First-principles data

a-InGaZnO$_{4}$ with a surface OH coverage of 6.9 per nm², bis(ethylcyclopentadienyl)ruthenium adsorbed, slab cell with a surface area of 1.16 nm² | rev-vdW-DF2//r2SCAN+rVV10 (remark: not checked against measurements; crowded by its periodic images; one patch of a glass that a learned potential made; the slab has a lower form) | molecular E$_{ads}$, negative for exothermic adsorption -1.08 eV